Calculated properties

At the GGA-PBEsol level, Pt at the Rh position in Cu5Pd2Rh (Fmmm) (1/4 substitution) shows a DOS within ~0.4 eV of E_F of 0.892 states/eV per atom.